Calculated properties

Al3Sc with 0.8% Ta substituted for Sc
functional: PBE
cross-slip plane antiphase boundary energy: 379 mJ/m²
solute-induced Δa/a₀: -0.112 %